DFT results

r2SCAN meta-GGA gives La₂Pt₆ZnB [R3̄m] an elastic shear modulus of 54.0 GPa, a tensile modulus of 145 GPa, a Poisson's coefficient ν of 0.34, a calculated density of 13.7 g/cm^3, a B of 150 GPa and an A_U of 0.54.
r2SCAN meta-GGA predicts that TaNi₅ [F4̄3m] has an elastic shear modulus of 117 GPa, a tensile modulus of 304 GPa, a Poisson's coefficient ν of 0.29, a calculated density of 11.4 g/cm^3, a B of 244 GPa and an A_U of 0.03.
r2SCAN meta-GGA predicts that ScRu₃Ga₂ [P3̄m1] has an elastic shear modulus of 86.7 GPa, a tensile modulus of 227 GPa, a Poisson's coefficient ν of 0.31, a calculated density of 9.41 g/cm^3, a B of 198 GPa and an A_U of 0.12.
r2SCAN meta-GGA predicts that ZrCuSiAs-type LaZnAsO [P4/nmm] has an elastic shear modulus of 41.8 GPa, a tensile modulus of 106 GPa, a Poisson's coefficient ν of 0.27, a calculated density of 6.43 g/cm^3, a B of 73.2 GPa and an A_U of 0.48.
r2SCAN meta-GGA gives YCuZn11 [C2/m] an elastic shear modulus of 56.8 GPa, a tensile modulus of 143 GPa, a Poisson's coefficient ν of 0.26, a calculated density of 7.49 g/cm^3, a B of 98.0 GPa and an A_U of 0.32.
r2SCAN meta-GGA gives cubic antiperovskite Mg₃PN an elastic shear modulus of 85.9 GPa, a tensile modulus of 200 GPa, a Poisson's coefficient ν of 0.17, a calculated density of 2.74 g/cm^3, a B of 100 GPa and an A_U of 0.01.
r2SCAN+rVV10 predicts that AgGaSnS4 [I-4] has an elastic shear modulus of 16.6 GPa, a tensile modulus of 43.4 GPa, a Poisson's coefficient ν of 0.31, a calculated density of 4.26 g/cm^3, a B of 37.4 GPa and an A_U of 1.5.
r2SCAN meta-GGA gives Sc3Cu8Ga [R3m] an elastic shear modulus of 46.5 GPa, a tensile modulus of 124 GPa, a Poisson's coefficient ν of 0.33, a calculated density of 6.92 g/cm^3, a B of 121 GPa and an A_U of 0.19.